DFT results

Task: estimate the HSE06 hybrid DFT result for MnFe₆Ge₆ [P6/mmm, no. 191].
Answer: density of states within about 0.4 eV of the Fermi level 0.331 states/eV per atom, spin polarisation near the Fermi level -5.65 % and largest spin moment on one atom 4.256 μB

Q: What does r²SCAN+SOC give for Mo_Zr (3-fold site) in Zr₃C₂Sn [P6₃/mmc, no. 194] (1 in every 18 substituted)?
A: The density of states within about 0.4 eV of the Fermi level is 0.329 states/eV per atom.

Q: What does r2SCAN meta-GGA give for Mg5Rh4Bi [P4/mmm]?
A: The density of states within about 0.4 eV of the Fermi level is 0.462 states/eV per atom.

Q: What does BEEF-vdW give for La₂Pd₄Sb₃As [P-4m2, no. 115]?
A: The density of states within about 0.4 eV of the Fermi level is 0.421 states/eV per atom.

Q: What does DFT (PBEsol) give for a neutral Ir-on-Pd antisite in IrRhPd [P-3m1] (54-atom cell)?
A: The density of states within about 0.4 eV of the Fermi level is 1.230 states/eV per atom.

Q: What does HISS give for NbMo₂Ir [Ama2, no. 40]?
A: The density of states within about 0.4 eV of the Fermi level is 0.697 states/eV per atom.

Q: What does DFT (PBEsol) give for Mo₃IrPtAl₃ [P3, no. 143]?
A: The density of states within about 0.4 eV of the Fermi level is 0.775 states/eV per atom.

Q: What does vdW-DF2 give for Pb_In in Ni₂Au₂In [C2/c, no. 15] (1 in every 6 substituted)?
A: The density of states within about 0.4 eV of the Fermi level is 0.629 states/eV per atom.

Q: What does HSE06 hybrid DFT give for ordered Ti₂Ge₀.₅Si₀.₅ [P4/mcc, no. 124]?
A: The density of states within about 0.4 eV of the Fermi level is 0.362 states/eV per atom.

Q: What does HSE06 hybrid DFT give for Fᵢ (q = 0) in ZnNbF₆ [R-3, no. 148] (periodic cell with 32 atoms) (remark: doubtful: the average over energy may be far from the value at the Fermi level itself, and can even change the other way)?
A: The density of states within about 0.4 eV of the Fermi level is 0.364 states/eV per atom.

Q: What does r2SCAN meta-GGA give for Sr_La in LaPt₂B [P3₂12, no. 153] (1 in every 9 substituted)?
A: The density of states within about 0.4 eV of the Fermi level is 0.279 states/eV per atom.

Q: What does r2SCAN meta-GGA give for Ta₂Co [I4/mcm, no. 140]?
A: The density of states within about 0.4 eV of the Fermi level is 0.871 states/eV per atom.

Task: estimate the HSE06 hybrid DFT result for Pd2AuZn6 [P-62m].
Answer: density of states within about 0.4 eV of the Fermi level 0.247 states/eV per atom

Q: What does HISS give for Zn_Ga (4-fold site) in Sr₂Au₄AgGa₃ [C222, no. 21] (1 in every 9 substituted)?
A: The density of states within about 0.4 eV of the Fermi level is 0.343 states/eV per atom.

Task: estimate the DFT (PBEsol) result for Ta₇MoSi₄ [Imma, no. 74] (distant dopant pair).
Answer: density of states within about 0.4 eV of the Fermi level 0.631 states/eV per atom and interaction energy of the pair (negative for attraction) -0.016 eV

Q: What does SCAN+rVV10 give for CuZnAs [P6₃mc, no. 186]?
A: The density of states within about 0.4 eV of the Fermi level is 0.093 states/eV per atom.

Q: What does HSE06 hybrid DFT give for Au_Zn (8-fold site) in Ca₄Zn₃Sn [R-3m, no. 166] (1 in every 12 substituted)?
A: The density of states within about 0.4 eV of the Fermi level is 0.513 states/eV per atom.

Q: What does MVS give for N_O in a sheet of OsTlOCl₄ (1 in every 4 substituted)?
A: The density of states within about 0.4 eV of the Fermi level is 0.452 states/eV per atom.

Q: What does DFT-LDA give for ScNbRuRh [F-43m, no. 216]?
A: The density of states within about 0.4 eV of the Fermi level is 0.824 states/eV per atom.

Task: estimate the r2SCAN meta-GGA result for Co_Ni in Ti₄NiCu [P4/mmm, no. 123] (1 in every 4 substituted).
Answer: density of states within about 0.4 eV of the Fermi level 0.715 states/eV per atom

Task: estimate the DFT (PBEsol) result for Cr₂Ti₄TaNbN₈ [C2/m, no. 12].
Answer: density of states within about 0.4 eV of the Fermi level 0.582 states/eV per atom, spin polarisation near the Fermi level 12.67 %, largest spin moment on one atom 1.645 μB and energy of mixing from CrTi2NbN4 and CrTi2TaN4 in the P2/m structure -0.624 meV/atom

Q: What does HSE06 hybrid DFT give for Vac_Sc (q = 0) in Mg₉LaSc₂ [C2/m, no. 12] (periodic cell with 36 atoms)?
A: The density of states within about 0.4 eV of the Fermi level is 0.639 states/eV per atom.

Task: estimate the r2SCAN meta-GGA result for Vac_La (q = 0) (next to 2 Sb and 4 Se) in La₂SbSe [P4/mmm, no. 123] (periodic cell with 32 atoms).
Answer: density of states within about 0.4 eV of the Fermi level 0.363 states/eV per atom

Task: estimate the HSE12s result for Bi substituting for Sn (site 1 of 4) in Sn4S3SeTe4 [P3m1] (1 in 12).
Answer: density of states within about 0.4 eV of the Fermi level 0.211 states/eV per atom

Q: What does HSE06 hybrid DFT give for Sb_Sn in ScFe₂SnO₆ [R3, no. 146] (1 in every 4 substituted)?
A: The density of states within about 0.4 eV of the Fermi level is 0.025 states/eV per atom, the spin polarisation near the Fermi level is 11.67 % and the largest spin moment on one atom is 4.113 μB.

Q: What does HSE06 hybrid DFT give for Ag_Pt in Hf₅Co₂Pt [Fmmm, no. 69] (1 in every 4 substituted)?
A: The density of states within about 0.4 eV of the Fermi level is 0.618 states/eV per atom.

Task: estimate the HSE12 result for PdAg15 [P-6m2].
Answer: density of states within about 0.4 eV of the Fermi level 0.233 states/eV per atom

Q: What does HSE06 hybrid DFT give for a neutral Pt-on-Mg antisite in MgTiPtPd [F-43m] (32-atom cell)?
A: The density of states within about 0.4 eV of the Fermi level is 0.544 states/eV per atom.

Task: estimate the HSE06 hybrid DFT result for P_O in modified-fluorite RuO₂ (1 in every 32 substituted).
Answer: density of states within about 0.4 eV of the Fermi level 0.312 states/eV per atom

Q: What does DFT-LDA give for Bi_S (site 4 of 4) in Ta₂WVS₈ [P-6m2, no. 187] (1 in every 24 substituted)?
A: The density of states within about 0.4 eV of the Fermi level is 0.641 states/eV per atom, the spin polarisation near the Fermi level is -2.14 % and the largest spin moment on one atom is 0.526 μB.

Task: estimate the BEEF-vdW result for Au₂Ag₇Ga₂ [C2/m, no. 12].
Answer: density of states within about 0.4 eV of the Fermi level 0.272 states/eV per atom

Q: What does BLYP give for Mn5Si3-type Y₅Si₃?
A: The density of states within about 0.4 eV of the Fermi level is 0.668 states/eV per atom.